Simulation summary

[r2SCAN on r2SCAN+rVV10 geometries] α-cristobalite SiO2(101) with 4.9 single silanols per nm², Si atom (in a molecule with no bond to the surface; bonded to 2 H and 2 N) of intact adsorbed SiH2(NHtBu)2, coverage 0.61 per nm²: ground-state Bader charge of Si = 2.85 e, QTAIM charge of Si in the presence of the core hole, including the hole's charge = 2.38 e, screening electrons gained by the adsorbate with the core hole (Bader count, which overstates charge transfer) = 0.09
[r²SCAN] a-InGaZnO4 (cooling rate 3 K/ps), O atom (bonded to 1 Ga and 3 Zn; 3.89 Å from the defect) at an O vacancy (charge +2; the missing O was bonded to 2 In and 1 Zn; nearest metals In at 2.2 Å, Zn at 2.5 Å, Ga at 2.9 Å, In at 3.4 Å and Zn at 3.5 Å) (remark: such values missed their lab check; a learned potential made the glass): C_Q(¹⁷O) = -3.40 MHz, electric-field-gradient (EFG) asymmetry η = 0.84